Calculated properties

Task: estimate the harmonic transition-state theory on r2SCAN+rVV10//rev-vdW-DF2 result for the decomposition of surface-bound Si2H6 to surface-bound SiH3SiH2 and H on Mo(110) with 10.7 coadsorbed F atoms per nm² (slab area 1.12 × 10⁻¹⁴ cm² per cell) (remark: the same calculation in rev-vdW-DF2 missed its lab check on clean surfaces' barriers; the layer rearranges into a higher form than its reference, and a lower one may exist; the layer has a lower arrangement that the search missed).
Answer: log10 of the reverse reaction rate per site in s⁻¹ at unit coverages and 300 °C -6.6

Q: What does harmonic transition-state theory on optB88-vdW//rev-vdW-DF2 give for the reaction PF3* → PF2* + F* on Si-terminated hexagonal MoSi2(10-11) (remark: the same calculation in rev-vdW-DF2 missed its lab check on barriers; the surface itself rearranges)?
A: The log10 of the reverse reaction rate per site in s⁻¹ at unit coverages and 300 °C is 1.2.

Task: estimate the harmonic transition-state theory on optB88-vdW//rev-vdW-DF2 result for the reaction CO2* → CO* + O* on Ru(10-15) precovered with 8.9 O per nm² (1.35 nm² cell) (remark: the same calculation in rev-vdW-DF2 missed its lab check on clean surfaces' barriers; the layer rearranges into a higher form than its reference, and a lower one may exist; the barrier may be too high, as the path starts above the reactants' lowest state; the search may have missed a lower arrangement of the layer).
Answer: log10 of the reverse reaction rate per site in s⁻¹ at unit coverages and 300 °C 6.5

Task: estimate the harmonic transition-state theory on r2SCAN+rVV10//rev-vdW-DF2 result for Si2H6* → SiH3SiH2* + H* on acac-precovered Rh(111) (1.9 acac/nm²) (1.57 nm² cell, acac: acetylacetonate) (remark: the same calculation in rev-vdW-DF2 missed its lab check on clean surfaces' barriers; a bond is so stretched that an adsorbate may be little more than its pieces; an adsorbed state may be short-lived; the saddle is mainly another motion than the bond's breaking; the slab's lower magnetic state isn't used).
Answer: log10 of the reverse reaction rate per site in s⁻¹ at unit coverages and 300 °C -33.2

Q: What does harmonic transition-state theory on rev-vdW-DF2 give for the reaction SiH4* → SiH3* + H* on Si-terminated C54-TiSi2(111) precovered with 17.6 Ti per nm² (1.36 nm² cell) (remark: this method missed its lab check on clean surfaces' barriers; the program warned about an electronic state; an adsorbed state may be short-lived; the saddle is mainly another motion than the bond's breaking)?
A: The log10 of the reverse reaction rate per site in s⁻¹ at unit coverages and 300 °C is -8.8.